- Al6P5As [R3]: DFT (PBE) volume 21 Å³ per atom
- Li2TiGeO5 [P4/nmm]: DFT (PBE) (remark: doubtful: it includes the strain energy of another functional's geometry) formation energy -2.3 eV per atom
- SnGeSiN4, thin (100)-oriented layer, thickness t ≈ 14 Å (ordered-cell indices), Hf substitution at the outermost Sn sites: DFT (PBE) work function 4.2 eV
- Si3As2P, free-standing 2D crystal: DFT (PBEsol) mean distance to the nearest neighbour 2.324 Å, height between the outermost atoms 4.925 Å, mean distance from P to its 3 nearest neighbours 2.291 Å, mean distance from As to its 3 nearest neighbours 2.381 Å